First-principles data

compound; space group; case; method; remark; heat of formation [eV per atom]
La2Ag3Al; Fmmm; -; HSE06; doubtful: it includes the strain energy of another functional's geometry; -0.33
scheelite-type YVO4; I41/a; -; revTPSS; doubtful: it includes the strain energy of another functional's geometry; -2.95
rhombohedral Y2Ga2Se; R-3m, rhombohedral; -; HSE06; doubtful: it includes the strain energy of another functional's geometry; -1.32
rhombohedral CaBi2SnO6; R3, rhombohedral; -; WC; doubtful: it includes the strain energy of another functional's geometry; -1.77
hexagonal Cu6Ga2BiSb; P-6m2, hexagonal; -; r2SCAN; -; 0.23
tetragonal LaAg2Ga2; I4/mmm, tetragonal; -; r2SCAN; -; -0.47
La3AuN3; P4/mmm; -; rSCAN; doubtful: it includes the strain energy of another functional's geometry; -1.38
InB4P3As2; R3m; -; r2SCAN+rVV10; -; -0.09
orthorhombic Ti2Nb2NiAl7; Imm2, orthorhombic; -; PBEsol; -; -0.40
orthorhombic ZrNiSi2; Cmcm, orthorhombic; -; optB86b-vdW; doubtful: it includes the strain energy of another functional's geometry; -0.75
orthorhombic Cd2N; Pbcn, orthorhombic; -; HSE06; -; 0.67
tetragonal Y4Au3Zn; P4/mmm, tetragonal; -; r2SCAN+SOC; -; -0.83
tetragonal CaPb2Se3; I4/mmm, tetragonal; -; SevenNet-l3i5 (machine-learned potential); -; -1.04
orthorhombic TaMo3Te8; Imm2, orthorhombic; -; r2SCAN; doubtful: it includes the strain energy of another functional's geometry; -0.32
Co2Cu3Al4; Pmmm; -; PBEsol; -; 0.19
hexagonal Co12Ag3Pd; P-6m2, hexagonal; -; r2SCAN; doubtful: it includes the strain energy of another functional's geometry; 0.23
tetragonal Nb4CrMoB4; P4/m, tetragonal; -; r2SCAN; -; -0.68
cubic MgZr3P; Pm-3m, cubic; -; MACE-MPA-0 (machine-learned potential); -; -0.28
orthorhombic Mg4PdRh; Cmmm, orthorhombic; -; r2SCAN; -; -0.48
orthorhombic Ag5Pd5Sn2; Pmm2, orthorhombic; Pmm2 ordering, 17% unlike pairs; WC; doubtful: it includes the strain energy of another functional's geometry; -0.19
CsNa2VO4; I-42m; -; LDA; doubtful: it includes the strain energy of another functional's geometry; -2.38
orthorhombic Pb3CdTe4; Amm2, orthorhombic; -; rev-vdW-DF2; -; -0.30
triclinic C7H8O2S; P-1, triclinic; -; LDA; doubtful: it includes the strain energy of another functional's geometry; -0.28
monoclinic C6Br3Cl3; C2/c, monoclinic; -; vdW-DF-C09; doubtful: it includes the strain energy of another functional's geometry; -0.09